BEEF-vdW gives Fe4RuTi5 in P4/mmm (+0.8% uniaxial strain along [110]) an average volume per atom of 13.3 Å^3/atom.

DFT-r2SCAN predicts that CaAu4In2 in I4/mmm (-3% biaxial strain in the (100) plane) has an average volume per atom of 20.2 Å^3/atom.